formula; system; functional; remark; result
Rh(hfac)(CO)2 adsorbed on Rh(111) precovered with 0.6 hfac per nm²; 1.57 nm² cell, hfac: hexafluoroacetylacetonate; r2SCAN+rVV10//rev-vdW-DF2; "the same calculation in rev-vdW-DF2 missed its lab check on clean surfaces; the slab's lower magnetic state isn't used"; "adsorption energy (negative values indicate binding) -4.13 eV; shift in adsorption energy vs. the clean surface (positive if weaker) 0.12 eV"
Al(N(CH3)2)3 adsorbed on Al/Ni-terminated NiAl(110) precovered with 4.3 N(CH3)2 per nm²; lateral cell area: 1.64 nm²; rev-vdW-DF2; "this method missed its lab check on clean surfaces; the search may have missed a lower arrangement of the layer"; adsorption energy (negative values indicate binding) -0.63 eV